wurtzite GaN in P63mc, Be on Ga's site next to Sc on Ga's site, net spin 1 μB at charge 0 and 0 μB at charge -1 by r2SCAN (remark: one charge would lose its carrier to a band; such barriers missed their lab check, and real ones can be far lower) → classical capture barrier from the configuration-coordinate curves (electron capture at charge 0) 1.01 eV